Zn substituting for B (site 1 of 2) in Fe2B2O5 in P-1 (1 in 8) was studied in HSE06, where its M_tot per cell equals 33 μB and its largest atomic spin magnetic moment equals 3.958 μB.
Se substituting for Br (Se_Br) in vacancy-ordered double perovskite Cs2TeBr6 (1 in 24) was studied in r2SCAN, where its M_tot per cell equals 1 μB and its largest atomic spin magnetic moment equals 0.259 μB.
A neutral Ti-site vacancy (V_Ti) (site 2 of 2) in HfTi2O6 in Cm (36-atom cell) was studied in r²SCAN+rVV10, where its M_tot per cell equals 2 μB and its largest atomic spin magnetic moment equals 0.723 μB.
Mn substituting for Ag (Mn_Ag) (2-fold site) in AgSbS2 in P-1 (1 in 8) was studied in PBEsol (remark: doubtful: the moment doesn't fit the electron count, so bands are partly filled on this k-mesh), where its M_tot per cell equals 4.663 μB and its largest atomic spin magnetic moment equals 3.917 μB.
Within r²SCAN+D4, N substituting for O (N_O) (site 2 of 4) in CuSeO4 in P-1 (1 in 24) is found to have a M_tot per cell of 5 μB and a largest atomic spin magnetic moment of 0.703 μB.
Within HSE06, a neutral Pd-site vacancy (V_Pd) (site 4 of 4) in Pd9Ni2Te in P4/mmm (24-atom cell) (remark: doubtful) is found to have a M_tot per cell of 10.14 μB.
Within r2SCAN, P substituting for Se (site 1 of 6) in Cd4GeSe6 in Cc (1 in 24) is found to have a M_tot per cell of 1 μB and a largest atomic spin magnetic moment of 0.409 μB.
Si substituting for As (Si_As) in In6N2P3As in Cm (1 in 4) was studied in PBEsol (remark: doubtful), where its M_tot per cell equals 0.222 μB and its largest atomic spin magnetic moment equals 0.040 μB.
Within r2SCAN, Nb substituting for Cr (Nb_Cr) in MgCoCrS4 in Imma (1 in 4) is found to have a M_tot per cell of 11 μB and a largest atomic spin magnetic moment of 2.915 μB.
Ni substituting for In (Ni_In) in h-YInO3 (1 in 6) was studied in PBEsol, where its M_tot per cell equals 1 μB and its largest atomic spin magnetic moment equals 0.761 μB.
Ir substituting for Sn (Ir_Sn) in Sr2SnO4 in P42/ncm (1 in 4) was studied in r2SCAN, where its M_tot per cell equals 1 μB and its largest atomic spin magnetic moment equals 0.541 μB.
Within MS0, Zr substituting for Pt (Zr_Pt) in half-Heusler TiPtGe (1 in 8) is found to have a M_tot per cell of 4 μB and a largest atomic spin magnetic moment of 0.683 μB.
Within r²SCAN+rVV10, a neutral Cd-on-Cl antisite in TlCdCrCl6 in P312 (27-atom cell) is found to have a M_tot per cell of 10 μB and a largest atomic spin magnetic moment of 3.503 μB.
Hf substituting for Ag (Hf_Ag) in chalcopyrite AgGaTe2 (1 in 8) was studied in r2SCAN (remark: doubtful: the moment doesn't fit the electron count, so bands are partly filled on this k-mesh), where its M_tot per cell equals 1.653 μB and its largest atomic spin magnetic moment equals 0.591 μB.
Within mTASK, a neutral Al interstitial (Al_i) in In2Ga3Al2Sb7 in Imm2 (28-atom cell) (remark: doubtful) is found to have a M_tot per cell of 0.096 μB and a largest atomic spin magnetic moment of 0.015 μB.
Vanadium substituting for Nb in 2H-NbS2 (1 in 8) was studied in rVV10 (remark: doubtful), where its M_tot per cell equals 2.278 μB.
Within r2SCAN, Sc substituting for Mg (Sc_Mg) in pyrite-type MgO2 (1 in 16) is found to have a M_tot per cell of 1 μB and a largest atomic spin magnetic moment of 0.123 μB.
Within PBEsol, a neutral Ga-site vacancy (V_Ga) in Sc3GaO6 in Cmc21 (40-atom cell) is found to have a M_tot per cell of 3 μB and a largest atomic spin magnetic moment of 0.603 μB.
Ti substituting for Ag (6-fold site) in Ag4TeO4S in P213 (1 in 16) was studied in CAM-B3LYP, where its M_tot per cell equals 1 μB and its largest atomic spin magnetic moment equals 0.878 μB.
Within N12, a neutral La vacancy (site 1 of 4) in H-type La2Si2O7 in P-1 (44-atom cell) is found to have a M_tot per cell of 2.998 μB and a largest atomic spin magnetic moment of 0.573 μB.
Within PBEsol, La substituting for Ba (La_Ba) (10-fold site) in Ba2V3O9 in P21 (1 in 4) is found to have a M_tot per cell of 3 μB and a largest atomic spin magnetic moment of 1.126 μB.
Within r2SCAN, a neutral Rb interstitial (Rb_i) in Rb3NbSe3Te in R3m (32-atom cell) is found to have a M_tot per cell of 1 μB and a largest atomic spin magnetic moment of 0.277 μB.
A neutral Zn interstitial (Zn_i) in Cd2Zn4S3Se3 in P3m1 (48-atom cell) was studied in PBEsol+U (remark: doubtful), where its M_tot per cell equals 0.222 μB and its largest atomic spin magnetic moment equals 0.054 μB.
Vanadium substituting for Ni in hexagonal perovskite BaNiO3 (1 in 6) was studied in PBEsol, where its M_tot per cell equals 1 μB and its largest atomic spin magnetic moment equals 0.252 μB.
Zn substituting for Al (Zn_Al) in Y2CoAl in P4/mmm (1 in 8) was studied in HSE06 (remark: doubtful), where its M_tot per cell equals 7.045 μB.
Ge substituting for As (Ge_As) in Cs2SrCdAs2 in P-4m2 (1 in 16) was studied in PBEsol, where its M_tot per cell equals 1 μB and its largest atomic spin magnetic moment equals 0.440 μB.
Within HSE06, Co substituting for Ni (Co_Ni) (12-fold site) in LaNi6Cu6 in C2/m (1 in 12) (remark: doubtful) is found to have a M_tot per cell of 9.126 μB.
A neutral P-site vacancy (V_P) (site 1 of 4) in PbP2O6 in P21/c (72-atom cell) was studied in PBEsol, where its M_tot per cell equals 1 μB and its largest atomic spin magnetic moment equals 0.302 μB.
A neutral Se-on-Nb antisite defect (Se_Nb) in Na3NbS2Se2 in Fmm2 (32-atom cell) was studied in PBEsol, where its M_tot per cell equals 0.995 μB and its largest atomic spin magnetic moment equals 0.229 μB.
Ti substituting for Ca (Ti_Ca) in SrCaCuGe2Si in Fmmm (1 in 4) was studied in PBEsol (remark: doubtful: two programs disagree under PBEsol), where its M_tot per cell equals 0.883 μB and its largest atomic spin magnetic moment equals 0.710 μB.
A neutral F-site vacancy (V_F) in BaPbF6 in R-3m (24-atom cell) was studied in r²SCAN+rVV10, where its M_tot per cell equals 1 μB and its largest atomic spin magnetic moment equals 0.169 μB.
A neutral Al-on-P antisite defect (Al_P) in SrAl2P2 in P63/mmc (40-atom cell) was studied in AM05 (remark: doubtful: the moment doesn't fit the electron count, so bands are partly filled on this k-mesh), where its M_tot per cell equals 1.204 μB and its largest atomic spin magnetic moment equals 0.291 μB.